Calculated properties

formula  case  method  remark  result
the coincidence interface of Rh(111) with N-terminated WC-type TaN(0001)  matched at 16:13 surface cells, rotated by 13.9°, TaN strained by 1.5% and 1.5%  RPBE  the same calculation in r2SCAN missed its lab check; an idealized interface; the parted face is only metastable  adhesion energy 1.61 J m⁻²
fcc Rh(111) / D022 Al3Nb(112) junction  bottom layer named first, 13:3 surface-cell coincidence, residual strain ≤ 2.4%, close-packed rows at 21° to those of the preceding crystal  GGA-PBEsol  the same calculation in r2SCAN missed its lab check; an idealized interface  W_ad (Al3Nb on Rh) 4.43 J m⁻²
fcc-Cu(111)/bcc-W(110) (2 ML)/fcc-Cu(111) junction  stack listed bottom to top, 9:7:9 surface unit cells, maximum strain 1.7%, twist between close-packed rows of successive crystals 7° then 7°, leads aligned  GGA-PBEsol  the same calculation in r2SCAN missed its lab check; an idealized interface  work of adhesion between the W and the upper Cu 3.97 J m⁻²
Al-terminated θ-CuAl2(110) / CsCl-type IrAl(110) junction  bottom layer named first, 5:8 surface-cell coincidence, residual strain ≤ 0.1%, close-packed rows at 22° to those of the preceding crystal  GGA-PBEsol  the same calculation in r2SCAN missed its lab check; an idealized interface; a lower structure may exist  adhesion energy of IrAl on CuAl2 2.76 J m⁻²
fcc Al(111) / L12 Al3Sc(111) junction  bottom-up layer order, 4:1 surface-cell ratio, up to 1.2% applied strain, close-packed rows parallel  r2SCAN meta-GGA  this method missed its lab check; an idealized interface  W_ad (Al3Sc on Al) 2.08 J m⁻²
bcc W(110) / Ti-terminated C49 TiSi2(010) junction  bottom-up layer order, 9:5 surface-cell ratio, up to 1.8% applied strain, close-packed rows parallel  RPBE  the same calculation in r2SCAN missed its lab check; an idealized interface; a lower structure may exist  W_ad (TiSi2 on W) 3.70 J m⁻²
bcc Mo(110) / Mo-terminated A15 Mo3Si(001) junction  bottom layer named first, 20:6 surface-cell coincidence, residual strain ≤ 2%, close-packed rows at 10° to those of the preceding crystal  GGA-PBEsol  the same calculation in r2SCAN missed its lab check; an idealized interface  W_ad (Mo3Si on Mo) 5.01 J m⁻²
the W-terminated WC-type WC(0001) / fcc Cu(111) junction  listed from the bottom up, matched at 3:4 surface cells, strained by up to 0.1%, each crystal's close-packed rows turned from the last one's by 30°  RPBE  the same calculation in r2SCAN missed its lab check; an idealized interface  W_ad (Cu on WC) 2.77 J m⁻²
hcp Ru(0001) / 3 atomic planes of Ta-terminated rock-salt TaN(111) / CsCl-type NiAl(110) junction  bottom layer first, near-coincidence cell with 21, 16 and 11 surface unit cells, strain no more than 2.9%, twist angles between neighbouring crystals' close-packed directions θ_1 = 11°, θ_2 = 11°  RPBE  the same calculation in r2SCAN missed its lab check; an idealized interface  work of adhesion W_ad between the bottom Ru layer and the TaN 4.86 J m⁻²; work of adhesion between the TaN and the upper NiAl 3.54 J m⁻²
the bcc Mo(110) / 4 atomic planes of rock-salt ZrN(001) / bcc Mo(110) junction  listed from the bottom up, matched at 6:4:6 surface cells, strained by up to 2%, each crystal's close-packed rows turned from the last one's by 11° then 11°  r2SCAN meta-GGA  this method missed its lab check; an idealized interface  W_adh (ZrN/upper Mo) 2.39 J m⁻²
the coincidence interface of Ru(0001) with O-terminated α-quartz SiO2(0001)  matched at 13:4 surface cells, rotated by 13.9°, SiO2 strained by -0.9% and -0.9%  r2SCAN meta-GGA  this method missed its lab check; an idealized interface; the bare oxygen-rich face may have a lower form  adhesion energy 4.32 J m⁻²
bcc Mo(110) / bcc W(110) junction  listed from the bottom up, strained by up to 0.3%, each crystal's close-packed rows turned from the last one's by 32°  GGA-PBEsol  the same calculation in r2SCAN missed its lab check; an idealized interface  work of adhesion between the lower Mo and the upper W 5.51 J m⁻²
WSi2/TaN/WSi2 heterostructure with C11b (110) leads and a rocksalt (111) spacer that is Ta-terminated and 7 atomic planes thick  bottom layer first, near-coincidence cell with 3, 7 and 3 surface unit cells, strain no more than 3.4%, twist angles between neighbouring crystals' close-packed directions θ_1 = 19°, θ_2 = 19°  r2SCAN meta-GGA  this method missed its lab check; an idealized interface; a lower structure may exist  work of adhesion between the TaN and the upper WSi2 4.90 J m⁻²
(110) BCC Nb/(111) FCC Rh stack  bottom layer named first, 9:11 surface-cell coincidence, residual strain ≤ 0.3%, close-packed rows at 5° to those of the preceding crystal  r2SCAN meta-GGA  this method missed its lab check; an idealized interface; it has moments that may be an artifact  work of adhesion between the lower Nb and the upper Rh 5.14 J m⁻²
coherent interface of C54 TiSi2(001) with O-terminated α-quartz SiO2(0001)  surface meshes matched 1:1, azimuthal rotation 0.1°, epitaxial strains in SiO2 of -2.9% and -3.4%, Miller indices for a < b < c  r2SCAN meta-GGA  this method missed its lab check; an idealized interface; the partner is strained, as a thick film wouldn't be; the bare oxygen-rich face may have a lower form  adhesion energy 6.09 J m⁻²; work of separation, with each side retaining its own interfacial atoms 6.42 J m⁻²
bcc Mo(110)/TaN(111)/bcc Mo(110) junction with 3 atomic layers of Ta-terminated rock-salt TaN  bottom layer first, near-coincidence cell with 6, 5 and 6 surface unit cells, strain no more than 0.9%, twist angles between neighbouring crystals' close-packed directions θ_1 = 19°, θ_2 = 19°  GGA-PBEsol  the same calculation in r2SCAN missed its lab check; an idealized interface  W_adh (TaN/upper Mo) 5.36 J m⁻²
the bcc Mo(110) / Sc-terminated CrB-type ScSi(010) junction  listed from the bottom up, matched at 12:6 surface cells, strained by up to 1.7%, close-packed rows parallel  GGA-PBEsol  the same calculation in r2SCAN missed its lab check; an idealized interface  W_ad (ScSi on Mo) 2.84 J m⁻²
hcp Ru(0001) / 4 atomic planes of bcc Mo(110) / hcp Ru(0001) junction  bottom layer first, near-coincidence cell with 15, 14 and 15 surface unit cells, strain no more than 1.8%, twist angles between neighbouring crystals' close-packed directions θ_1 = 11°, θ_2 = 11°  GGA-PBEsol  the same calculation in r2SCAN missed its lab check; an idealized interface  work of adhesion between the Mo and the upper Ru 5.25 J m⁻²
bcc Mo(110) / Ta-terminated CuAl2-type Ta2Si(110) junction  bottom layer named first, 10:3 surface-cell coincidence, residual strain ≤ 2%, close-packed rows at 1° to those of the preceding crystal  r2SCAN meta-GGA  this method missed its lab check; an idealized interface  W_ad (Ta2Si on Mo) 4.08 J m⁻²
fcc Al(111) / one sheet of graphene / fcc Al(111) junction  listed from the bottom up, matched at 3:4:3 surface cells, strained by up to 0.2%, each crystal's close-packed rows turned from the last one's by 30° then 30°, the two leads twinned, taking the sheet's zigzag rows  vdW-DF-cx  the same calculation in r2SCAN missed its lab check; an idealized interface  work of adhesion (between the graphene and the upper Al) 0.38 J/m²
fcc Cu(111) / Ti-terminated Mn5Si3-type Ti5Si3(10-10) junction  bottom layer named first, 20:3 surface-cell coincidence, residual strain ≤ 1.8%, close-packed rows at 3° to those of the preceding crystal  RPBE  the same calculation in r2SCAN missed its lab check; an idealized interface  W_ad (Ti5Si3 on Cu) 2.45 J m⁻²
fcc copper (111) junction with a 4-atomic-plane rock-salt TaN(001) liner  stack listed bottom to top, 5:3:5 surface unit cells, maximum strain 2.8%, twist between close-packed rows of successive crystals 14° then 14°, leads aligned  r2SCAN meta-GGA  this method missed its lab check; an idealized interface  W_adh (TaN/upper Cu) 2.38 J m⁻²
the fcc Ir(111) / Al-terminated θ-CuAl2(110) junction  listed from the bottom up, matched at 3:1 surface cells, strained by up to 2%, close-packed rows parallel  r2SCAN meta-GGA  this method missed its lab check; an idealized interface  W_ad (CuAl2 on Ir) 3.69 J m⁻²
coincidence interface of Cu(111) with Ru(0001)  13:12 interface supercell, azimuthal rotation 16.1°, misfit strain of -2.7% and -2.7% taken up by Ru  r2SCAN meta-GGA  this method missed its lab check; an idealized interface  adhesion energy 3.27 J m⁻²